Within ωB97M-V//r²SCAN+rVV10 with a CCSD(T) cluster correction, the ligand transfer F* + BBr3 → Br* + BFBr2, which hands Br to a top Si atom (originally bonded to 3 O and 1 F) on α-cristobalite SiO$_{2}$(101) slab with a surface concentration of 4.9 F atoms per nm² (1.63 nm² cell) (remark: not checked against measurements) is found to have an adsorption energy before reaction (negative if bound) of -0.39 eV, a reaction energy ΔE = E(separated products) − E(separated reactants) of -0.03 eV, a ΔE$_{rxn}$ (separated reactants → adsorbed products, before desorption) of -0.39 eV and a desorption energy of the gaseous reaction product of 0.36 eV.
The reaction SiH2Cl2(g) → SiHCl2* + H* (dissociative adsorption) at the two atoms of one dimer (bare Ge and bare Ge) on otherwise H-covered Si(001)-2×1 (2.36 nm² cell) was studied in rev-vdW-DF2//r²SCAN+rVV10 (remark: not checked against measurements), where its adsorption energy before reaction (negative if bound) equals -0.40 eV and its E(product) − E(separated reactants) equals -1.60 eV.
Within RPBE//r²SCAN+rVV10, the reaction Ga(C2H5)3(g) → Ga(C2H5)2* + C2H5* (dissociative adsorption) at two neighbouring rebonded atoms at a step's foot (bare Si and bare Si) on otherwise H-covered Si(001)-(2×1) with SB steps (rebonded) (4.73 nm² cell) (remark: not checked against measurements) is found to have an adsorption energy before reaction (negative if bound) of 0.14 eV and an E(product) − E(separated reactants) of -2.24 eV.
Within RPBE//r²SCAN+rVV10, the etch step (*N)2(*NH)SiF + H2O(g) → (*N)(*NH)SiF(OH) + *NH (H2O breaking the Si-N back bond (to *N)) on β-Si$_{3}$N$_{4}$(0001) with a NH$_{2}$ coverage of 6.0 nm⁻² and a NH coverage of 6.0 nm⁻² (1.50 nm² cell) (remark: not checked against measurements) is found to have an adsorption energy before reaction (negative if bound) of -0.15 eV, an energy of the product relative to the separated reactants of 0.79 eV and a best-site reaction energy, ΔE$_{r}$, with the separated reactants as the zero of energy of 0.38 eV.
Within rev-vdW-DF2//r²SCAN+rVV10, the ligand transfer F* + BCl3 → Cl* + BFCl2, which hands Cl to a top Ga atom (originally bonded to 5 F) on GaF$_{3}$(01-12) at its fivefold site (2.01 nm² cell) (remark: not checked against measurements) is found to have an adsorption energy before reaction (negative if bound) of -0.85 eV and a ΔE$_{rxn}$ (separated reactants → adsorbed products, before desorption) of -0.78 eV.
Within rev-vdW-DF2//r²SCAN+rVV10, the ligand transfer F* + SnCl4 → Cl* + SnFCl3, which hands Cl to a top Hf atom (originally bonded to 5 F and 1 O) on a-HfO$_{2}$ with an areal fluorine density of 6.7×10¹⁴ cm⁻² (1.19 nm² cell) (remark: not checked against measurements; one patch of a glass that a learned potential made; the surface is metastable, as it has a lower form) is found to have an adsorption energy before reaction (negative if bound) of -0.88 eV, a reaction energy ΔE = E(separated products) − E(separated reactants) of 0.59 eV, a ΔE$_{rxn}$ (separated reactants → adsorbed products, before desorption) of -0.26 eV and a desorption energy of the gaseous reaction product of 0.85 eV.